| Compound | Theory | Bi-C distance to the leaving ligand in the reactant [Å] | Total Wiberg-Mayer bond order to the leaving ligand | Relaxed force constant of the bond that breaks [N/m] | Bader charge on the leaving ligand in the reactant [e] | Electronic dissociation energy to unrelaxed fragments [kJ/mol] |
|---|---|---|---|---|---|---|
| the gas-phase reaction BiH2(iPr) → BiH2 + iPr | PBE0-D3(BJ) | 2.280 | 0.92 | 162 | -0.24 | 220 |
| gas-phase reaction BiMe2(nPr) → BiMe2 + nPr | PBE0-D3(BJ) | 2.260 | 0.93 | 176 | -0.29 | 246 |